formula, case, method, remark, "E_seg,min (from a substitutional site in bulk RhAl, negative if bound) [eV]"
Ru substituting for Rh at the Σ3 (112)[1-10] symmetric tilt grain boundary in RhAl with the CsCl structure, A = 0.87 nm² per solute, RPBE, not checked against measurements, 0.16